DFT results

DFT (r2SCAN) gives Ag<sub>4</sub>La<sub>3</sub>Si<sub>2</sub> (space group C2/m, No. 12) an ε″ (interband, 3 eV) of 8.1 and an ε″ (interband, 5 eV) of 8.3.

DFT (r2SCAN) predicts that InAuSr<sub>2</sub> (space group P4/mmm, No. 123) has an ε″ (interband, 3 eV) of 5.6 and an ε″ (interband, 5 eV) of 3.7.